Simulation summary

Compound, Method, Remark, Result
rhombohedral AlF3(10-11) on rhombohedral NaNO3(0001), r2SCAN+rVV10, -, interface separation energy 1.07 J/m^2; shortest interfacial contact distance 2.05 angstrom; potential step due to the interface dipole 2.32 eV
WS2/ZrNI heterobilayer, r2SCAN+rVV10 with HSE06 band edges, this method failed a lab check: barrier for holes, valence band lineup (ZrNI measured from WS2) 0.464 eV